DFT results

Compound	Symmetry	System	Method	DOS near EF (about ±0.2 eV) [states/eV per atom]
Ta₂Ni₃Zn	P6₃/mmc	(101̄0)-oriented surface, 12.6 Å film	r²SCAN	1.026